CaHfO3 crystallized in a perovskite lattice, (111) epilayer with -2% biaxial strain, sp. gr. P21/c, pseudocubic a ≤ b ≤ c; DFT (PBEsol) (remark: the same calculation in r2SCAN+rVV10 missed its lab check; r2SCAN+rVV10 missed a lab check of how strain shifts anatase's soft mode); soft-mode frequency along a: 87 cm-1; soft-mode frequency along b: 187 cm-1; soft-mode frequency along c: 187 cm-1; soft-mode share of the ionic permittivity along a: 0.24; soft-mode share of the ionic permittivity along b: 0.10; soft-mode share of the ionic permittivity along c: 0.10
Ga–Zr pair (neutral atoms, isolated), lowest electronic state found, unrestricted calculation; scalar-relativistic LDA (remark: unlike r2SCAN's); net number of unpaired spins (0.3 Å apart): 1; net number of unpaired spins (2 Å apart): 1
sphalerite ZnTe, substitutional zirconium on the zinc site (Zr_Zn); r2SCAN+rVV10 (remark: the spin is unsure); local moment on the Zr atom (charge -1, in its PAW sphere): 1.33 μB
hydroxylated monoclinic ZrO2(-111) surface (4.5 bridging OH/nm²), C atom (in C9H17N2O3Zr; bonded to H, 2 C and Zr; C-C 1.39 to 1.41 Å, C-Zr 2.55 Å) of the adsorbed product of the step O-Zr(C5H5)(NMe2)2* + O3 → O-Zr(NMe2)2(C5H5O3)* (earlier: ZrCp(NMe2)3 binds at O-H and loses NMe2 as HNMe2), 0.75 nm⁻² coverage; r2SCAN ΔSCF on r2SCAN+rVV10 geometries (remark: its lab check passed, but had no case like this; the product may have lower forms); core-level C 1s binding energy (from the vacuum level of the adsorbate-free surface, calibrated to one measured line): 289.67 eV
amorphous SiO2 with 4.1 OH/nm², reaction [C4H10O3P]* + Mo(CO)6 → [C4H10O3P]Mo(CO)5* + CO at a full inhibitor layer of butylphosphonic acid (bound by BuPO3H2 + OH* → PC4H10O3* + H2O; 3.4 per nm²), less one molecule per cell,, A = 1.45 nm² per cell; rev-vdW-DF2//r2SCAN+rVV10 (remark: not checked against measurements; an unconfirmed saddle; one patch of a glass that a learned potential made; the slab has a lower form); transition-state energy (relative to the separated reactants): 0.53 eV; activation barrier (from the adsorbed state): 1.30 eV
extra Li atom in organosilicate glass (SiCOH), CH2 bridge fraction 25%, q = +1, E_F = E_g/2 above the VBM, average of the lowest-energy sites of all cells; DD-PBE0 on r2SCAN geometries (remark: not checked against measurements; the glass is a bond-switching model); solution energy (against a free Li atom): -3.01 eV
GaAs (space group F-43m, cubic), Ge solute atom at an As lattice site, coherent TB on (111),, rotational twin, charge state -1; r2SCAN (VASP) (remark: not checked against measurements; uncertain by about 0.005 eV from the potential step across the fault); segregation energy (on the site nearest the fault plane, negative if bound, from the side of the polar fault on which the guest's energy is lower): 0.015 eV; segregation energy (on the lowest site near the fault, negative if bound, from the side of the polar fault on which the guest's energy is lower): 0.000 eV
Si(100) (2×1) reconstructed surface with every dimer atom capped by one H, reaction [C4H9O3P]H* + MoCl5 → [C4H9O3P]MoCl4* + HCl at a full inhibitor layer of butylphosphonic acid (bound by BuPO3H2 + H* → PC4H10O3* + H2; 5.1 per nm²), in-plane cell area 1.18 nm², pressure of the gas 10 Pa; transition-state theory on HSE06-D3(BJ)//r2SCAN+rVV10 (remark: not checked against measurements; from a constrained structure, not a true saddle; its electronic state is in doubt; the true top may be higher; with estimated vibrations); Arrhenius activation energy of the reaction from the adsorbed state (400 °C): 2.20 eV; log10 of the rate constant of the reaction from the adsorbed state in s⁻¹ (400 °C): -3.8; log10 of the reaction probability per collision (400 °C): -16.3
AlN(0001), with NH2 on three in four of the top Al atoms and NH3 on the rest, carrying the product of Ru(tmm)(CO)3 → Ru(tmm)(CO)2* + CO, reaction Ru(tmm)(CO)2* + H2 → Ru(tmm)(CO)(H2)* + CO, 1.00 nm² cell, gas at 10 Pa; transition-state theory on rev-vdW-DF2//r2SCAN+rVV10 (remark: not checked against measurements; the adsorbed and transition states count from slightly different forms of the surface; the polar slab has an unscreened field; the precursor's own reaction is doubtful; the reference surface relaxed to a lower form; with estimated vibrations); log10 of the rate constant of the reaction from the adsorbed state in s⁻¹ (250 °C): -9.4
the reaction AlH* → Al* + H* on Al/Co-terminated CoAl(110); harmonic transition-state theory on r2SCAN+rVV10//rev-vdW-DF2 (remark: the same calculation in rev-vdW-DF2 missed its lab check on barriers; the slab's lower magnetic state isn't used); log10 of the forward rate constant in s⁻¹ (200 °C): 11.8; log10 of the forward rate constant in s⁻¹ (300 °C): 12.0; log10 of the forward rate constant in s⁻¹ (400 °C): 12.2; log10 of the backward rate constant in s⁻¹ (300 °C, per site at unit coverages): 9.8
Ne–Mn pair (neutral atoms, isolated), lowest state found, E(AB) − E(A) − E(B); scalar-relativistic LDA (remark: not checked against measurements); interaction energy (0.9 Å apart): 68.35 eV; interaction energy (1 Å apart): 43.95 eV; interaction energy (1.1 Å apart): 27.60 eV; interaction energy (1.2 Å apart): 17.33 eV; interaction energy (1.3 Å apart): 11.05 eV; interaction energy (1.4 Å apart): 7.042 eV
a-Ga-Zn-O (cation ratio Ga:Zn = 1:1), Zn atom (bonded to 4 O; 2.47 Å from the defect) at interstitial H (charge +1; as a hydroxyl; nearest metals Zn at 2.4 Å, Zn at 2.4 Å, Zn at 2.5 Å, Ga at 2.6 Å and Ga at 2.7 Å); r2SCAN meta-GGA (remark: such values missed their lab check; a learned potential made the glass; includes a lasting rearrangement of the glass; the sign means little, as η is near 1); quadrupole coupling C_Q of ⁶⁷Zn: -17.2 MHz; field-gradient asymmetry η: 0.94
thermal ALD of Ir on Ir(111) from IrCl3, then CH3CH2OH, doses: 10 Pa for 2 s then 100 Pa for 10 s, with 5 s purges; a mean-field microkinetic model on rev-vdW-DF2 (worse than guessing on published processes) (remark: this model missed its lab check; by-products leave only because the model's crowding weakens their binding; unlimited, CVD-like growth from an endless supply of gas, with solid C favoured; growth may be false, as a reactant would probably just condense); net Ir growth per cycle (300 °C): 24 atoms/nm²; net Ir growth per cycle (400 °C): 1400 atoms/nm²
the gas-phase reaction MoO2Br2 + Si(OH)(NH2)3 → MoO2(OSi(NH2)3)Br + HBr, second reactant: a molecular model of a silanol on nitride; surface modeled: silicon nitride; PBE0-D3(BJ)//ωB97X-D3(BJ) (remark: not checked against measurements; the saddle lies below the separated products; another of the model's groups binds in the highest saddle, which may lie too low); activation enthalpy at 298 K (from separated reactants, singlet path): -12.8 kJ/mol
amorphous-phase HfOF2, reaction Hf* + F* + Al(CH3)3(g) → Hf(CH3)* + AlF(CH3)2(g) at a top Hf atom (originally bonded to 6 F), surface area of 1.39 nm² per cell; RPBE//r2SCAN+rVV10 (remark: not checked against measurements; one site of one small amorphous model); reaction energy of the ligand's uptake: 0.33 eV
bare rutile TiO2(110), ordered monolayer of the thiol C12H26S (R-SH → RS* + H*, R = dodecyl, H* on a surface anion), 3.49 molecules/nm², 2 per cell; rev-vdW-DF2 (remark: not checked against measurements; sensitive to the slab's thickness; protons moved, so the layer isn't quite the equation's product); reaction energy per molecule (from the uncoated surface and the gas, negative if favourable): -1.78 eV; reaction energy per area (from the uncoated surface and the gas, negative if favourable): -6.2 eV/nm²